Calculated properties

crystal  space group  system  functional  remark  result  expt.
PtGeSe  Pca2<sub>1</sub>, no. 29  F dopant on a Se site (F<sub>Se</sub>)  r²SCAN with HSE06 band edges  further charges may be stable  charge-state transition level (0/+1) referenced to the VBM 0.85 eV; charge-state transition level (0/+1) under the CBM 0.01 eV  -
beta-Ga2O3  C2/m  Ir on Ga's site, site 4i at 0.34 0 0.19  r²SCAN with HSE06 band edges  -  charge-state transition level (+1/+2) referenced to the VBM 1.25 eV; charge-state transition level (+1/+2) under the CBM 2.93 eV; charge-state transition level (0/+1) referenced to the VBM 2.43 eV; charge-state transition level (0/+1) under the CBM 1.75 eV  Ga2O3 (C2/m): defect level below the conduction band = 2.25 eV (single crystal, for Ir, deep donor, Ir3+/Ir4+, Ga(II) site, optical threshold, photoinduced IR absorption)
CuScHfS<sub>4</sub>  Imma, no. 74  F dopant on a S site (F<sub>S</sub>), Wyck. 8i, x/a = 0.24, y/b = 0.25, z/c = 0.01  r²SCAN with HSE06 band edges  further charges may be stable  charge-state transition level (0/+1) referenced to the VBM 0.89 eV; charge-state transition level (0/+1) under the CBM 0.01 eV  -
AlGeO<sub>3</sub>  P-31m, no. 162  C dopant on an O site (C<sub>O</sub>)  r²SCAN with HSE06 band edges  -  charge-state transition level (+2/+4) referenced to the VBM 0.03 eV; charge-state transition level (+2/+4) under the CBM 5.01 eV; charge-state transition level (+1/+2) referenced to the VBM 1.20 eV; charge-state transition level (+1/+2) under the CBM 3.83 eV; charge-state transition level (0/+1) referenced to the VBM 1.46 eV; charge-state transition level (0/+1) under the CBM 3.57 eV  -